formula  system  theory  remark  F 1s BE (vs. EF, one-point calibration to experiment) [eV]
bare W(110) slab  F atom (bonded to 2 W of the surface; one of 2 alike) of reacted F2 (split into 2 × F (on W)), coverage 0.88 per nm²  RPBE ΔSCF on r²SCAN+rVV10 geometries  its lab check passed, but had no case like this; other products may be lower  684.38